Task: estimate the HSE06 hybrid DFT result for BrF2NaSn in P2_1/m, monoclinic.
Answer: mean distance from the Br site to its 9 nearest neighbours 3.265 Å